DFT (r2SCAN) run on PtAu2 (#164) finished: density of states within about 0.4 eV of the Fermi level = 0.409 states/eV per atom
DFT (r2SCAN) run on Ga3BN2As2 (#8), neutral As vacancy (next to 2 B and 2 Ga), 32-atom simulation cell finished: density of states within about 0.4 eV of the Fermi level = 0.122 states/eV per atom
DFT (LDA) run on Sr2IrCoSi2 (#115), Ir-site Fe, on 1 of 4 sublattice sites finished: density of states within about 0.4 eV of the Fermi level = 0.600 states/eV per atom
rev-vdW-DF2 run on Ru2NiB2 (P4/mbm) finished: density of states within about 0.4 eV of the Fermi level = 0.651 states/eV per atom
DFT-PBEsol run on In2GeGa2Te5 (Cm), Pb substituting for Ga (site 2 of 2), 1 in 6 finished: density of states within about 0.4 eV of the Fermi level = 0.380 states/eV per atom
HSE03 run on Cr23C6 (#225), C-site Si, on 1 of 6 sublattice sites finished: density of states within about 0.4 eV of the Fermi level = 0.606 states/eV per atom
hybrid DFT (HSE06) run on Mg5In6Al (Immm), neutral Mg-on-In antisite (next to 1 Al, 4 In and 7 Mg), 36-atom cell finished: density of states within about 0.4 eV of the Fermi level = 0.355 states/eV per atom
DFT-PBEsol run on Zr6CN3 (#5) finished: density of states within about 0.4 eV of the Fermi level = 0.403 states/eV per atom, shear modulus (Hill average) = 120.1 GPa, Young's modulus (Hill average) = 296.9 GPa, highest zone-centre vibration of the computed cell = 594.2 cm⁻¹, energy of mixing from Zr3N2 and Zr3C2 in the Immm structure = -18.13 meV/atom, Poisson's ratio (Hill average) = 0.236
DFT-PBEsol run on Hf3Zr3AuSb2 (P31m), Bi substituting for Sb, 1 in 6 finished: density of states within about 0.4 eV of the Fermi level = 0.627 states/eV per atom
DFT-PBEsol run on Ca2Au3InGa4 (#115), Ga-site Cd (site 1 of 3), doped with 5% cadmium finished: density of states within about 0.4 eV of the Fermi level = 0.421 states/eV per atom
rVV10 run on Ta2W3S5Se5 (#8), Se-site P (site 1 of 5), on 1 of 15 sublattice sites finished: density of states within about 0.4 eV of the Fermi level = 0.359 states/eV per atom
MS-B86bl run on La5Pd2Al (#69) finished: density of states within about 0.4 eV of the Fermi level = 1.114 states/eV per atom
optB88-vdW run on La4IrPdTe2 (P2/m) finished: density of states within about 0.4 eV of the Fermi level = 0.608 states/eV per atom
DFT (LDA) run on NiAs-type AlP (P63/mmc) (remark: doubtful) finished: density of states within about 0.4 eV of the Fermi level = 0.207 states/eV per atom
DFT (LDA) run on In3S4 (#141), In-site Bi (4-fold site), on 1 of 12 sublattice sites finished: density of states within about 0.4 eV of the Fermi level = 0.295 states/eV per atom
DFT-PBEsol run on Rh2PtNiAl4 (#166) finished: density of states within about 0.4 eV of the Fermi level = 0.500 states/eV per atom